Simulation summary

Calculations on MoW2O9 in Cmmm (ε_biax = -1% in the (001) plane) with HSE06@PBE yield a calculated lowest direct bandgap of 2.671 eV.

With GGA-PBE, we obtain for Al2PAs in Cm (on the lattice of Ga2PAs) (remark: doubtful) a me* of 0.33 mₑ.